First-principles data

r2SCAN predicts that interstitial H near the interface of Si3N4 on Si(111) (4.1 Å into the Si from interface 2, bonded to 2 Si at charge +1, bonded to 1 Si at charge -1) (remark: one site in one model; shallow levels aren't counted) has a stable charge with the Fermi level at the VBM of Si of 1 e and a stable charge with the Fermi level at the CBM of Si of 0.00 e.
r2SCAN+rVV10 on rescaled r2SCAN geometries predicts that P hopping between interstitial positions in NbSi2 (niobium silicide) [No. 180] (the diffusing phosphorus pushes a host silicon atom off its site and takes its place along the way) (remark: not checked against measurements) has a migration barrier for diffusion in three dimensions (without zero-point energy) of 0.97 eV and a migration barrier for diffusion in three dimensions (with zero-point energy from r2SCAN) of 0.95 eV.